First-principles data

formula  symmetry  functional  formation energy from the elements [eV per atom]
orthorhombic CGe2Si  Pmm2  LDA  0.40